Simulation summary

[DFT-PBEsol] CaCu5-type Co5Y, Fe dopant on a Co site (Fe_Co) (6-fold site), 3.33% Fe-doped: density of states within about 0.4 eV of the Fermi energy = 1.335 states/eV per atom, spin polarization near the Fermi level = -69.25 %, net magnetic moment of the simulation cell (spin only) = 43.77 μ_B, largest atomic spin magnetic moment = 2.535 μ_B
[MS2] NbTaCN (Pm): density of states within about 0.4 eV of the Fermi energy = 0.514 states/eV per atom
[DFT-PBEsol] Al2Ru2LaB (P4/mmm), Co dopant on a Ru site (Co_Ru), 1/8 substitution: density of states within about 0.4 eV of the Fermi energy = 0.426 states/eV per atom
[DFT-r2SCAN] V3NbO8 (Cmmm), neutral O-site vacancy (v_O) (site 3 of 3), 24-atom supercell: density of states within about 0.4 eV of the Fermi energy = 0.274 states/eV per atom, spin polarization near the Fermi level = 99.65 %, net magnetic moment of the simulation cell (spin only) = 10 μ_B, largest atomic spin magnetic moment = 1.361 μ_B
[DFT-PBE] SnSi7 (P3m1), As dopant on a Si site (As_Si) (site 1 of 7), 1/28 substitution: density of states within about 0.4 eV of the Fermi energy = 0.145 states/eV per atom
[DFT-PBE] Pd2Pt2Te7S (Pm), middle dopant pair: density of states within about 0.4 eV of the Fermi energy = 0.460 states/eV per atom, pairwise interaction energy ΔE_int (positive = repulsive) = 0.016 eV
[DFT-PBEsol] mitrofanovite Pt3Te4, neutral Te-site vacancy (V_Te) (site 1 of 2), 28-atom supercell: density of states within about 0.4 eV of the Fermi energy = 0.394 states/eV per atom
[DFT (LDA)] FeNi3 (Cmmm): density of states within about 0.4 eV of the Fermi energy = 1.183 states/eV per atom, spin polarization near the Fermi level = -49.79 %, largest atomic spin magnetic moment = 2.520 μ_B; vs experiment: Fe0.25Ni0.75 (Pm-3m): ordered moment 3.1 μB (single crystal, for Fe, 300 K, atomically ordered, neutron scattering)
[GFN1-xTB (tight binding)] NbW2S4Se2 (Cm), Al substituting for W (next to 3 S and 3 Se), 16.7% Al (remark: doubtful: it relaxed to a cell whose proportions differ from the given one's by over 8%): density of states within about 0.4 eV of the Fermi energy = 0.398 states/eV per atom
[DFT-PBE] HfTe2 (P-3m1), neutral Te-site vacancy (V_Te), 27-atom supercell: density of states within about 0.4 eV of the Fermi energy = 0.353 states/eV per atom
[r²SCAN+rVV10] C15 CaNi2 (Fd-3m), Mn substituting for Ni, 25% Mn: density of states within about 0.4 eV of the Fermi energy = 0.486 states/eV per atom, spin polarization near the Fermi level = -16.81 %, net magnetic moment of the simulation cell (spin only) = 4.167 μ_B, largest atomic spin magnetic moment = 3.671 μ_B
[DFT (LDA)] NbTaC (P2/m), neutral Nb-site vacancy (V_Nb), 24-atom supercell: density of states within about 0.4 eV of the Fermi energy = 0.509 states/eV per atom